DFT results

crystal & symmetry & system & method & result \\
\hline
Ti$_{2}$In & #194 & spin-unpolarized & r2SCAN meta-GGA & energy of formation -0.18 eV/atom \\
Pr$_{2}$TeS & #160 & - & r2SCAN+rVV10 & bulk modulus 75 GPa \\